First-principles data

gas-phase reaction Al(EtCp)(CH3)2 → Al(CH3)3 + cyclo[C(CH2)CHCHCHCH] | rev-vdW-DF2//PBE0-D3(BJ) (remark: not checked against measurements) | reaction enthalpy at 298 K: 138.4 kJ/mol
the gas-phase reaction Ru(tBu-amd)2(CO)2 + NH3 → Ru(NH2)(tBu-amd)(CO)2 + HtBu-amd, tBu-amd: N,N'-di-tert-butylacetamidinato | r2SCAN-D4//PBE0-D3(BJ) (remark: not checked against measurements) | reaction enthalpy at 298 K: 109.2 kJ/mol
homogeneous gas-phase silylation step TiF4 + SiH2Cl2 → Ti(SiHCl2)F3 + HF | PW6B95-D3(BJ)//ωB97X-D3(BJ) (remark: not checked against measurements) | reaction enthalpy at 298 K: 189.9 kJ/mol
gas-phase reaction Mg(OEt)2 + NH3 → Mg(NH2)(OEt) + EtOH | PBE0-D3(BJ) (remark: not checked against measurements) | reaction enthalpy at 298 K: 57.8 kJ/mol | reaction entropy at 298 K and 1 bar: 30 J/(mol K)
gas-phase protolysis Ru(C2H5)Cp(CO)2 + N2H4 → Ru(NH2NH)(C2H5)(CO)2 + CpH | PW6B95-D3(BJ)//ωB97X-D3(BJ) (remark: the same calculation in ωB97M-V missed its lab check on transition metals' reaction enthalpies) | reaction enthalpy at 298 K: 136.6 kJ/mol